Calculated properties

[DFT-r2SCAN] Ga₃Al₅As₈ (Pmm2), Sn substituting for Ga (site 2 of 2), 1 in 6: lattice constant a = 4.051 Å, lattice constant b = 8.091 Å, lattice constant c = 11.38 Å, mean distance from the doped site to its 4 nearest neighbours = 2.647 Å, change in volume per atom = 2.092 %
[DFT-HSE06] Ba₂CN₂I₂ (C2/m), neutral I on the C site, 28-atom cell, from the pure elements (remark: doubtful: it includes the strain energy of another functional's geometry): defect formation energy = 6.00 eV
[r2SCAN+SOC] Nb₃Au (P4/mmm), (110) facet, 4.8 Å film (remark: doubtful): density of states within about 0.2 eV of the Fermi level = 1.072 states/eV per atom
[HISS] Ag2AlTe3 (Cc), (010) surface, 13.3 Å film: density of states within about 0.2 eV of the Fermi level = 0.582 states/eV per atom
[PBEsol+D3(BJ)] BaIn₃Bi, slab model of the (100) surface, about 7 Å thick, with Ga for the outermost In: work function = 3.23 eV
[DD-r2SCANH] Mg3Ta6O11 (P-3m1), Se substituting for O (next to 4 Ta), 1 in 22: theoretical widest gap near the Fermi level = 1.118 eV, theoretical gap between filled and empty levels = 1.118 eV
[HISS] SrZnGa (Imm2), (100) facet, 9.2 Å film: work function = 3.37 eV
[DFT (LDA)] Sc3AlN4 (P2/m), neutral N vacancy (site 6 of 6), 32-atom cell, from the pure elements (remark: doubtful: it includes the strain energy of another functional's geometry): defect formation energy = 4.52 eV
[r2SCAN+D3(BJ)] In₂PAs (Cm), neutral As on the P site (site 1 of 2), 32-atom cell: theoretical widest gap near the Fermi level = 0.585 eV, theoretical gap between filled and empty levels = 0.585 eV
[MACE-MPA-0 (machine-learned potential)] HfTi₂Co₂Li₃ (Ama2): bulk modulus = 67 GPa
[EAM (force field)] MoPt3Ni3 (P63/m): lowest optical phonon at the zone centre (negative if imaginary) = 59.12 cm⁻¹
[DFT-PBEsol] Zr3TiN4 (Cmmm), neutral N interstitial, 32-atom cell: density of states within about 0.4 eV of the Fermi level = 0.328 states/eV per atom
[SG4] Ti₄IrRh (P4/mmm), (101) facet, 5.8 Å film: density of states within about 0.2 eV of the Fermi level = 1.063 states/eV per atom
[SCAN+rVV10] ScPt₂Zn (I4̄m2), (100) facet, 7.6 Å film: density of states within about 0.2 eV of the Fermi level = 0.501 states/eV per atom
[DFT-HSE06] Pb₂SnSe₂Te (P3m1), Sb substituting for Sn, 1 in 4: substitution energy = 1.17 eV
[DFT-HSE06] Pb₃CdSn₂S₆ (P1̄), Sb substituting for Pb (site 1 of 2), 1 in 9: theoretical widest gap near the Fermi level = 0.764 eV, theoretical gap between filled and empty levels = 0.000 eV